{"formula": "orthorhombic PtSn4", "sg": "#68", "xc": "PBEsol", "density of states N(E) averaged over approximately EF ± 0.2 eV [states/eV per atom]": 0.290}
{"formula": "(110) B11 TiAg surface", "case": "thickness t = 4.1 Å", "xc": "r²SCAN", "density of states N(E) averaged over approximately EF ± 0.2 eV [states/eV per atom]": 1.197}
{"formula": "(100) tetragonal ThGeTe surface", "sg": "#139", "case": "thickness t = 8.3 Å", "xc": "r²SCAN", "remark": "doubtful", "density of states N(E) averaged over approximately EF ± 0.2 eV [states/eV per atom]": 0.217}
{"formula": "(010) orthorhombic NbWMo surface", "sg": "#42", "case": "thickness t = 11.3 Å", "xc": "PBE", "density of states N(E) averaged over approximately EF ± 0.2 eV [states/eV per atom]": 0.703}
{"formula": "(001) E-phase TiNiSi surface", "case": "thickness t = 13.9 Å", "xc": "PBEsol", "density of states N(E) averaged over approximately EF ± 0.2 eV [states/eV per atom]": 0.694}
{"formula": "vaesite (nickel disulphide)", "case": "(001) surface plane, thickness t = 11.0 Å", "xc": "r²SCAN", "density of states N(E) averaged over approximately EF ± 0.2 eV [states/eV per atom]": 0.666}
{"formula": "(100) monoclinic TiAl4 surface", "sg": "#12", "case": "thickness t = 10.9 Å", "xc": "WC", "density of states N(E) averaged over approximately EF ± 0.2 eV [states/eV per atom]": 0.546}
{"formula": "rhombohedral Ca2N (calcium subnitride)", "sg": "#166", "case": "(11-20) surface plane, thickness t = 3.6 Å", "xc": "LDA", "density of states N(E) averaged over approximately EF ± 0.2 eV [states/eV per atom]": 0.360}